DFT results

compound	symmetry	case	theory	remark	conduction band minimum below the vacuum level [eV]
SnSeO₄	-	isolated sheet	SCAN	-	4.4
Ge₃SSeTe	P3m1	(11-20) surface, 7.9 Å slab	HSE06	-	3.9
baddeleyite-type TaNO	-	(010) surface, 7.5 Å slab	PBEsol	-	2.5
YSc2N3	Immm	(001) surface, 9.8 Å film	PBEsol	-	3.5
WSe2	-	sheet	LDA	-	3.7
GaAlAsBi	R3m	(11-20) surface, 4.3 Å slab	PBE+D3(BJ)	-	3.6
Sb2SeTe2	R3m	sheet, 3 layers	PBE+D4	doubtful	4.9
β-AlNaO₂	-	(010) surface, 10.6 Å slab	HSE06@PBE	-	2.4
Ge₄Se₃S	-	isolated sheet	optB86b-vdW	-	3.4
AlKF₄	-	(100) thin film, with a thickness of about 7 Å, orientation given in the ordered crystal's own axes	PBE+D4	-	2.7
Pb₃SSeTe	P3m1	(11-20) surface, 4.4 Å slab	r2SCAN	-	3.2
xenotime-type LuPO₄	-	(110) surface, 7.2 Å slab	PBEsol	-	3.0